{"compound": "SnTiS4", "space_group": "C2/m", "system": "freestanding sheet, 1L", "method": "DFT (LDA)", "remark": "doubtful: it includes the strain energy of another functional's geometry", "ΔHf [eV per atom]": -0.86}
{"compound": "rock-salt zirconium nitride", "observed": "formation enthalpy -87 kcal/mol (298 K)", "method": "rev-vdW-DF2", "remark": "doubtful: it includes the strain energy of another functional's geometry", "ΔHf [eV per atom]": -1.96}
{"compound": "Co8MoNb3", "space_group": "P-4m2", "method": "DFT-PBE", "ΔHf [eV per atom]": -0.11}
{"compound": "Pb2CGe", "space_group": "R3m", "method": "DFT-PBE", "ΔHf [eV per atom]": 0.99}